First-principles data

* CeBiPuO2 in I4mm: r2SCAN meta-GGA cell volume per atom 21.3 Å³ per atom
* Sc6SiTe3Se2 in C2/m: r2SCAN meta-GGA cell volume per atom 23.0 Å³ per atom
* NiTcLaSi2 in I-4m2, No. 119: r2SCAN meta-GGA cell volume per atom 17.4 Å³ per atom
* Au4Pd3Mg2 in C2/m, No. 12: r2SCAN meta-GGA cell volume per atom 16.4 Å³ per atom
* Al8Co4Sr in I4/mmm, No. 139: r2SCAN meta-GGA cell volume per atom 14.7 Å³ per atom
* Ga2Te2Se in Imm2: r2SCAN+rVV10 cell volume per atom 29.3 Å³ per atom
* NaBeAsO4 in I-4: r2SCAN meta-GGA cell volume per atom 12.0 Å³ per atom
* RbSbTeO6 in P312, No. 149: r2SCAN meta-GGA cell volume per atom 16.9 Å³ per atom